According to DFT-PBEsol, the (100) surface of Ti2RuCoSi2 (Pmn21) (7.6 Å film) has a mean density of states in a window of roughly ±0.2 eV centred on EF of 0.840 states/eV per atom.
According to HISS, a (10-10)-oriented surface of HfZr2 (P6/mmm) (8.6 Å film) has a mean density of states in a window of roughly ±0.2 eV centred on EF of 0.828 states/eV per atom.
At the DFT-r2SCAN level, LaCo2AsN (Cmcm) shows a mean density of states in a window of roughly ±0.2 eV centred on EF of 0.587 states/eV per atom, a spin polarization P close to the Fermi level of -22.73 % and a largest local magnetic moment (spin contribution) of 1.436 Bohr magnetons.
According to DFT-HSE06, Ru4CuAl5 (P4/mmm) has a mean density of states in a window of roughly ±0.2 eV centred on EF of 0.390 states/eV per atom.
At the HSE12s level, the (11-20) surface of TaCrAlC (P-6m2) (7.4 Å film) shows a mean density of states in a window of roughly ±0.2 eV centred on EF of 0.293 states/eV per atom, a spin polarization P close to the Fermi level of -17.49 % and a largest local magnetic moment (spin contribution) of 3.073 Bohr magnetons.
At the DFT-HSE06 level, a (110)-oriented surface of Ta5W (P4/mmm) (9.2 Å film) (remark: doubtful) shows a mean density of states in a window of roughly ±0.2 eV centred on EF of 0.621 states/eV per atom.
According to DFT-PBEsol, CeCuOS (P4/nmm) has a mean density of states in a window of roughly ±0.2 eV centred on EF of 1.540 states/eV per atom, a spin polarization P close to the Fermi level of 95.05 % and a largest local magnetic moment (spin contribution) of 0.778 Bohr magnetons.
At the r²SCAN+SOC level, the (100) surface of HfGaAl (P4/nmm) (5.8 Å film) (remark: doubtful) shows a mean density of states in a window of roughly ±0.2 eV centred on EF of 0.692 states/eV per atom.
According to WC, a (100)-oriented surface of NbPd4 (I4/m) (15.6 Å film) has a mean density of states in a window of roughly ±0.2 eV centred on EF of 0.682 states/eV per atom.
According to BLYP, a (10-11)-oriented surface of indium metal (P63/m) (8.2 Å film) has a mean density of states in a window of roughly ±0.2 eV centred on EF of 0.432 states/eV per atom.
At the DFT-PBEsol level, a (001)-oriented surface of Ba4In2O (I41/amd) (15.2 Å film) shows a mean density of states in a window of roughly ±0.2 eV centred on EF of 1.059 states/eV per atom.
According to DFT-HSE06, a (110)-oriented film of MgPtIn (about 11 Å thick, with Pb for the outermost In) has a mean density of states in a window of roughly ±0.2 eV centred on EF of 0.411 states/eV per atom.
At the DFT-r2SCAN level, a (11-20)-oriented surface of Pd2NiAu (R-3m) (5.5 Å film) shows a mean density of states in a window of roughly ±0.2 eV centred on EF of 0.636 states/eV per atom, a spin polarization P close to the Fermi level of -47.43 % and a largest local magnetic moment (spin contribution) of 1.189 Bohr magnetons.
At the DFT-PBEsol level, a (110)-oriented surface of Ti2CrAg (P4/mmm) (4.3 Å film) shows a mean density of states in a window of roughly ±0.2 eV centred on EF of 1.066 states/eV per atom.
According to vdW-DF, vanadium trioxide (R-3) has a mean density of states in a window of roughly ±0.2 eV centred on EF of 0.690 states/eV per atom, a spin polarization P close to the Fermi level of 17.46 % and a largest local magnetic moment (spin contribution) of 1.538 Bohr magnetons. Experimentally, V2O3 (monoclinic, C2/c) has an ordered moment of 1.2 μB (for V, neutron diffraction).
At the DFT-HSE06 level, a (001)-oriented surface of Ti2Au (I4/mmm) (5.6 Å film) shows a mean density of states in a window of roughly ±0.2 eV centred on EF of 1.836 states/eV per atom.
According to DFT-PBEsol, SrPdAgAs2 (P4/nmm) has a mean density of states in a window of roughly ±0.2 eV centred on EF of 0.269 states/eV per atom, a shear modulus (VRH average) of 29.86 GPa, an E_VRH of 80.36 GPa, a stiffness matrix element C11 of 121.0 GPa, a stiffness matrix element C12 of 63.25 GPa and a stiffness matrix element C13 of 71.46 GPa.
At the LDA (VWN) level, a (001)-oriented film of Au2SnBi (about 8 Å thick ({10-10} on the underlying hexagonal axes), with Sb for the outermost Bi) shows a mean density of states in a window of roughly ±0.2 eV centred on EF of 0.463 states/eV per atom.
According to r²SCAN+D3(BJ)-ATM, the (110) surface of YRhPdZn (F-43m) (6.8 Å film) (remark: doubtful) has a mean density of states in a window of roughly ±0.2 eV centred on EF of 0.473 states/eV per atom.
According to rev-vdW-DF2, the (001) surface of Sr2AlO4 (I4/mmm) (18.7 Å film) has a mean density of states in a window of roughly ±0.2 eV centred on EF of 1.078 states/eV per atom.
According to SCAN+rVV10, a (101)-oriented surface of CsRh2As2 (I4/mmm) (7.7 Å film) has a mean density of states in a window of roughly ±0.2 eV centred on EF of 0.700 states/eV per atom.
According to DFT (LDA), a (10-10)-oriented surface of Y3PdZn3Si2 (P-62m) (11.7 Å film) has a mean density of states in a window of roughly ±0.2 eV centred on EF of 0.537 states/eV per atom.
At the DFT-HSE06 level, a (001)-oriented surface of uranium dibismuthide (P4/nmm) (8.8 Å film) (remark: not the ground state) shows a mean density of states in a window of roughly ±0.2 eV centred on EF of 0.535 states/eV per atom, a spin polarization P close to the Fermi level of -10.65 % and a largest local magnetic moment (spin contribution) of 2.600 Bohr magnetons.
At the DFT-PBEsol level, a (100)-oriented surface of PtPd3Ni4 (I4/mmm) (5.7 Å film) shows a mean density of states in a window of roughly ±0.2 eV centred on EF of 1.676 states/eV per atom, a spin polarization P close to the Fermi level of -62.51 % and a largest local magnetic moment (spin contribution) of 0.878 Bohr magnetons.